DFT results

## Ti4Ni4Si7 (I4/mmm), (100) surface
r2SCAN results
H2 adsorption energy ΔE_ads in the molecular state from r2SCAN: -0.41 eV